First-principles data

## gas-phase reaction Co(CO)2(NO)(PMe3) → Co(CO)2(NO) + PMe3
a collision-limit estimate on ωB97M-V//PBE0-D3(BJ) results
remark: not checked against measurements; the functionals disagree widely; spin-contaminated
common logarithm of an upper bound on the high-pressure-limit rate constant in s⁻¹ at 200 °C: 2.5
common logarithm of an upper bound on the high-pressure-limit rate constant in s⁻¹ at 300 °C: 5.4
common logarithm of an upper bound on the high-pressure-limit rate constant in s⁻¹ at 400 °C: 7.5

## the gas-phase reaction InCl2(acac) → InCl2 + acac, acac: acetylacetonato
a collision-limit estimate on ωB97M(2)//PBE0-D3(BJ) results
remark: not checked against measurements
common logarithm of an upper bound on the high-pressure-limit rate constant in s⁻¹ at 200 °C: -20.4
common logarithm of an upper bound on the high-pressure-limit rate constant in s⁻¹ at 300 °C: -13.2
common logarithm of an upper bound on the high-pressure-limit rate constant in s⁻¹ at 400 °C: -8.2

## gas-phase reaction Se(NiPr2)2 → Se(NiPr2) + NiPr2
a collision-limit estimate on ωB97M(2)//PBE0-D3(BJ) results
remark: not checked against measurements
common logarithm of an upper bound on the high-pressure-limit rate constant in s⁻¹ at 200 °C: 2.9
common logarithm of an upper bound on the high-pressure-limit rate constant in s⁻¹ at 300 °C: 6.0
common logarithm of an upper bound on the high-pressure-limit rate constant in s⁻¹ at 400 °C: 8.2

## gas-phase reaction Mg(NMe2)2 → Mg(NMe2) + NMe2
a collision-limit estimate on ωB97M(2)//PBE0-D3(BJ) results
remark: not checked against measurements
common logarithm of an upper bound on the high-pressure-limit rate constant in s⁻¹ at 200 °C: -10.7
common logarithm of an upper bound on the high-pressure-limit rate constant in s⁻¹ at 300 °C: -5.4
common logarithm of an upper bound on the high-pressure-limit rate constant in s⁻¹ at 400 °C: -1.7

## gas-phase reaction GeCl3(dmae) → GeCl3 + dmae, dmae: 2-dimethylaminoethoxo
a collision-limit estimate on CCSD(T)//PBE0-D3(BJ) results
remark: not checked against measurements
common logarithm of an upper bound on the high-pressure-limit rate constant in s⁻¹ at 200 °C: -21.9
common logarithm of an upper bound on the high-pressure-limit rate constant in s⁻¹ at 300 °C: -14.4
common logarithm of an upper bound on the high-pressure-limit rate constant in s⁻¹ at 400 °C: -9.2

## gas-phase reaction Zr(OMe)3(OiPr) → Zr(OMe)3 + OiPr
a collision-limit estimate on r²SCAN-D4//PBE0-D3(BJ) results
remark: not checked against measurements
common logarithm of an upper bound on the high-pressure-limit rate constant in s⁻¹ at 200 °C: -30.1
common logarithm of an upper bound on the high-pressure-limit rate constant in s⁻¹ at 300 °C: -21.3
common logarithm of an upper bound on the high-pressure-limit rate constant in s⁻¹ at 400 °C: -15.1

## the gas-phase reaction NiMe2(cod) → NiMe2 + cod, cod: 1,5-cyclooctadiene
a collision-limit estimate on ωB97M(2)//PBE0-D3(BJ) results
remark: not checked against measurements; far from the other functionals; a ground state's spin is unsure
common logarithm of an upper bound on the high-pressure-limit rate constant in s⁻¹ at 200 °C: -12.7
common logarithm of an upper bound on the high-pressure-limit rate constant in s⁻¹ at 300 °C: -6.9
common logarithm of an upper bound on the high-pressure-limit rate constant in s⁻¹ at 400 °C: -2.9

## gas-phase reaction [FeBr2]2 → 2 FeBr2
a collision-limit estimate on PBE0-D3(BJ) results
remark: not checked against measurements; a ground state's spin is unsure
common logarithm of an upper bound on the high-pressure-limit rate constant in s⁻¹ at 200 °C: 2.5
common logarithm of an upper bound on the high-pressure-limit rate constant in s⁻¹ at 300 °C: 5.3
common logarithm of an upper bound on the high-pressure-limit rate constant in s⁻¹ at 400 °C: 7.3

## the gas-phase reaction [Al(NEt2)3]2 → 2 Al(NEt2)3
a collision-limit estimate on r²SCAN-D4//PBE0-D3(BJ) results
remark: not checked against measurements
common logarithm of an upper bound on the high-pressure-limit rate constant in s⁻¹ at 200 °C: 3.4
common logarithm of an upper bound on the high-pressure-limit rate constant in s⁻¹ at 300 °C: 6.6
common logarithm of an upper bound on the high-pressure-limit rate constant in s⁻¹ at 400 °C: 8.9

## the gas-phase reaction Sb(NMe2)3 → Sb(NMe2)2 + NMe2
a collision-limit estimate on ωB97M-V//PBE0-D3(BJ) results
remark: not checked against measurements
common logarithm of an upper bound on the high-pressure-limit rate constant in s⁻¹ at 200 °C: -4.9
common logarithm of an upper bound on the high-pressure-limit rate constant in s⁻¹ at 300 °C: -0.6
common logarithm of an upper bound on the high-pressure-limit rate constant in s⁻¹ at 400 °C: 2.5

## the gas-phase reaction HfCl3(OiPr) → HfCl2(OiPr) + Cl
a collision-limit estimate on PBE0-D3(BJ) results
remark: not checked against measurements
common logarithm of an upper bound on the high-pressure-limit rate constant in s⁻¹ at 200 °C: -39.0
common logarithm of an upper bound on the high-pressure-limit rate constant in s⁻¹ at 300 °C: -29.3
common logarithm of an upper bound on the high-pressure-limit rate constant in s⁻¹ at 400 °C: -22.5

## the gas-phase reaction La(iPr-fmd)3 → La(iPr-fmd)2 + iPr-fmd, iPr-fmd: N,N'-diisopropylformamidinato
a collision-limit estimate on PBE0-D3(BJ) results
remark: not checked against measurements
common logarithm of an upper bound on the high-pressure-limit rate constant in s⁻¹ at 200 °C: -29.5
common logarithm of an upper bound on the high-pressure-limit rate constant in s⁻¹ at 300 °C: -20.5
common logarithm of an upper bound on the high-pressure-limit rate constant in s⁻¹ at 400 °C: -14.1

## gas-phase reaction SbH2(NMe2) → SbH2 + NMe2
a collision-limit estimate on PBE0-D3(BJ) results
remark: not checked against measurements
common logarithm of an upper bound on the high-pressure-limit rate constant in s⁻¹ at 200 °C: -2.7
common logarithm of an upper bound on the high-pressure-limit rate constant in s⁻¹ at 300 °C: 0.9
common logarithm of an upper bound on the high-pressure-limit rate constant in s⁻¹ at 400 °C: 3.4

## gas-phase reaction Ga(acac)3 → Ga(acac)2 + acac, acac: acetylacetonato
a collision-limit estimate on PBE0-D3(BJ) results
remark: not checked against measurements
common logarithm of an upper bound on the high-pressure-limit rate constant in s⁻¹ at 200 °C: -20.7
common logarithm of an upper bound on the high-pressure-limit rate constant in s⁻¹ at 300 °C: -13.4
common logarithm of an upper bound on the high-pressure-limit rate constant in s⁻¹ at 400 °C: -8.3

## gas-phase reaction CoCp(C4H6) → CoCp + butadiene, C4H6: butadiene
a collision-limit estimate on PBE0-D3(BJ) results
remark: not checked against measurements
common logarithm of an upper bound on the high-pressure-limit rate constant in s⁻¹ at 200 °C: -5.3
common logarithm of an upper bound on the high-pressure-limit rate constant in s⁻¹ at 300 °C: -0.9
common logarithm of an upper bound on the high-pressure-limit rate constant in s⁻¹ at 400 °C: 2.2

## the gas-phase reaction HfCl3(NEtMe) → HfCl2(NEtMe) + Cl
a collision-limit estimate on PBE0-D3(BJ) results
remark: not checked against measurements
common logarithm of an upper bound on the high-pressure-limit rate constant in s⁻¹ at 200 °C: -39.3
common logarithm of an upper bound on the high-pressure-limit rate constant in s⁻¹ at 300 °C: -29.5
common logarithm of an upper bound on the high-pressure-limit rate constant in s⁻¹ at 400 °C: -22.6

## the gas-phase reaction TaF4(NiPr2) → TaF4 + NiPr2
a collision-limit estimate on ωB97M(2)//PBE0-D3(BJ) results
remark: not checked against measurements
common logarithm of an upper bound on the high-pressure-limit rate constant in s⁻¹ at 200 °C: -20.9
common logarithm of an upper bound on the high-pressure-limit rate constant in s⁻¹ at 300 °C: -13.7
common logarithm of an upper bound on the high-pressure-limit rate constant in s⁻¹ at 400 °C: -8.7

## gas-phase reaction SiCl3(Me-amd) → SiCl3 + Me-amd, Me-amd: N,N'-dimethylacetamidinato
a collision-limit estimate on ωB97M(2)//PBE0-D3(BJ) results
remark: not checked against measurements
common logarithm of an upper bound on the high-pressure-limit rate constant in s⁻¹ at 200 °C: -27.5
common logarithm of an upper bound on the high-pressure-limit rate constant in s⁻¹ at 300 °C: -19.1
common logarithm of an upper bound on the high-pressure-limit rate constant in s⁻¹ at 400 °C: -13.3

## the gas-phase reaction CoEt(CO)4 → Co(CO)4 + Et
a collision-limit estimate on PBE0-D3(BJ) results
remark: not checked against measurements
common logarithm of an upper bound on the high-pressure-limit rate constant in s⁻¹ at 200 °C: 4.6
common logarithm of an upper bound on the high-pressure-limit rate constant in s⁻¹ at 300 °C: 7.4
common logarithm of an upper bound on the high-pressure-limit rate constant in s⁻¹ at 400 °C: 9.3

## gas-phase reaction InCl3(thf) → InCl3 + THF, thf: tetrahydrofuran
a collision-limit estimate on CCSD(T)//PBE0-D3(BJ) results
remark: not checked against measurements
common logarithm of an upper bound on the high-pressure-limit rate constant in s⁻¹ at 200 °C: 5.3
common logarithm of an upper bound on the high-pressure-limit rate constant in s⁻¹ at 300 °C: 7.5
common logarithm of an upper bound on the high-pressure-limit rate constant in s⁻¹ at 400 °C: 9.1

## the gas-phase reaction Ru(MeCp)(dmpd) → Ru(dmpd) + MeCp, dmpd: 2,4-dimethylpentadienyl
a collision-limit estimate on ωB97M-V//PBE0-D3(BJ) results
remark: not checked against measurements; unsure, as CCSD(T) disagrees
common logarithm of an upper bound on the high-pressure-limit rate constant in s⁻¹ at 200 °C: -36.0
common logarithm of an upper bound on the high-pressure-limit rate constant in s⁻¹ at 300 °C: -25.9
common logarithm of an upper bound on the high-pressure-limit rate constant in s⁻¹ at 400 °C: -18.9

## gas-phase reaction YCl2(NiPr2) → YCl2 + NiPr2
a collision-limit estimate on PBE0-D3(BJ) results
remark: not checked against measurements
common logarithm of an upper bound on the high-pressure-limit rate constant in s⁻¹ at 200 °C: -21.2
common logarithm of an upper bound on the high-pressure-limit rate constant in s⁻¹ at 300 °C: -14.0
common logarithm of an upper bound on the high-pressure-limit rate constant in s⁻¹ at 400 °C: -9.0

## gas-phase reaction B(OMe)3 → B(OMe)2 + OMe
a collision-limit estimate on PBE0-D3(BJ) results
remark: not checked against measurements
common logarithm of an upper bound on the high-pressure-limit rate constant in s⁻¹ at 200 °C: -39.4
common logarithm of an upper bound on the high-pressure-limit rate constant in s⁻¹ at 300 °C: -29.0
common logarithm of an upper bound on the high-pressure-limit rate constant in s⁻¹ at 400 °C: -21.8

## gas-phase reaction AsMe2(OSiMe3) → AsMe2 + OSiMe3
a collision-limit estimate on r²SCAN-D4//PBE0-D3(BJ) results
remark: not checked against measurements
common logarithm of an upper bound on the high-pressure-limit rate constant in s⁻¹ at 200 °C: -18.8
common logarithm of an upper bound on the high-pressure-limit rate constant in s⁻¹ at 300 °C: -12.2
common logarithm of an upper bound on the high-pressure-limit rate constant in s⁻¹ at 400 °C: -7.5